Calculated properties

With r²SCAN+rVV10, we obtain for the (001) surface of MgScNi (Cmcm) (9.4 Å film) a surface energy of 1.54 J/m². With HISS, we obtain for the (100) surface of MnPd4Cu4 (I4/mmm) (7.9 Å film) (remark: doubtful: it includes the strain energy of another functional's geometry) a surface energy of 1.72 J/m². Calculations on the (100) surface plane of radium beryllium phosphide RaBe₂P₂ (I4/mmm) (11.3 Å film) with HISS (remark: doubtful: it includes the strain energy of another functional's geometry) yield a surface energy of 0.80 J/m². Calculations on the (101) surface plane of intermetallic Nb₂Co (I4/mcm) (5.7 Å film) with r²SCAN yield a surface energy of 2.72 J/m². Calculations on the (101̄0) surface plane of hafnium nickel germanide HfNi₃Ge₂ (P6₃/mmc) (10.5 Å film) with GGA-PBEsol yield a surface energy of 1.87 J/m². Calculations on the (112̄0) surface plane of indium aluminum nitride In₂AlN₃ (P3̄m1) (4.7 Å film) with DFT-LDA (remark: doubtful: it includes the strain energy of another functional's geometry) yield a surface energy of 2.08 J/m². With r²SCAN, we obtain for the (001) surface plane of intermetallic Nb₅Ru₆Pt (Immm) (19.0 Å film) a surface energy of 2.62 J/m². Calculations on the (001) surface of FePt2Ni6 (C2/m) (14.4 Å film) with optPBE-vdW (remark: doubtful: it includes the strain energy of another functional's geometry) yield a surface energy of 2.15 J/m². With SevenNet-l3i5 (machine-learned potential), we obtain for the (010) surface plane of honeycomb lithium iridate (8.4 Å film) a surface energy of 1.76 J/m². Calculations on the (010) surface plane of beryllium zinc sulfide BeZnS₂ (Pmn2₁) (21.7 Å film) with r²SCAN yield a surface energy of 0.62 J/m². With HSE, we obtain for the (100) surface plane of potassium sodium cadmium fluoride K₂NaCdF₆ (I4/m) (12.0 Å film) (remark: doubtful: it includes the strain energy of another functional's geometry) a surface energy of 0.33 J/m². Calculations on the (100) surface plane of Fr₂HgF₂Cl₂ (I4/mmm) (12.4 Å film) with HISS (remark: doubtful: it includes the strain energy of another functional's geometry) yield a surface energy of 0.18 J/m². With r²SCAN+SOC, we obtain for the (100) surface plane of intermetallic La₄Ag₃Sn (I4/mmm) (8.1 Å film) (remark: doubtful: it includes the strain energy of another functional's geometry) a surface energy of 0.80 J/m². With CHGNet 0.3.0 (machine-learned potential), we obtain for the (100) surface of YFe2Ge2 (I4/mmm) (7.9 Å film) a surface energy of 1.01 J/m². With PET-OMat-S (machine-learned potential), we obtain for the (001) surface of CoGe (Pnma) (6.0 Å film) a surface energy of 1.58 J/m². Calculations on the (112̄0) surface plane of titanium tantalum gallium carbide Ti₃TaGa₂C₂ (P3m1) (6.1 Å film) with PET-OMat-S (machine-learned potential) yield a surface energy of 2.30 J/m². With GGA-PBEsol, we obtain for the (100) surface of Cd3Zn2S5 (C2) (17.9 Å film) a surface energy of 0.87 J/m². With GGA-PBEsol, we obtain for the (100) surface plane of trizinc diantimonide (P1̄) (8.4 Å film) a surface energy of 0.36 J/m². With GGA-PBEsol, we obtain for the (010) surface plane of strontium zinc fluoride SrZn₂F₆ (C2/m) (8.0 Å film) a surface energy of 0.41 J/m². With BEEF-vdW, we obtain for the (100) surface plane of NaNpCO₅ (Pmn2₁) (4.9 Å film) (remark: doubtful: it includes the strain energy of another functional's geometry) a surface energy of 0.72 J/m². With GGA-PBEsol, we obtain for the (100) surface plane of strontium manganese nickel germanide SrMnNiGe₂ (I4̄m2) (8.3 Å film) a surface energy of 1.29 J/m². Calculations on the (001) surface plane of Cs₂IrOCl₅ (Cmcm) (12.9 Å film) with HSE yield a surface energy of 0.07 J/m². With r²SCAN, we obtain for the (101̄1) surface plane of zirconium gallium nitride Zr₁₀Ga₆N (P3̄1m) (8.7 Å film) a surface energy of 1.86 J/m². With PET-OMat-S (machine-learned potential), we obtain for the (100) surface plane of lanthanum platinum gold silicide LaPtAuSi₂ (P4/nmm) (10.8 Å film) a surface energy of 1.14 J/m².